a Si dangling bond (backed by three N) with B in place of the Si near the interface of SiO2 on Si3N4 (6.8 Å into the amorphous Si3N4 from interface 1) was studied in TASK (remark: one site in one model; the same calculation in HSE06 missed its lab check), where its E<sub>t</sub> − E<sub>v</sub> (0/-2), a-Si<sub>3</sub>N<sub>4</sub> equals 2.59 eV.